Computed values

According to r2SCAN, Mg4HfN4 (Cmcm) has a density of 4.76 g/cm³, an energy above competing phases of 118 meV/atom and a cohesive energy of 4.74 eV/atom.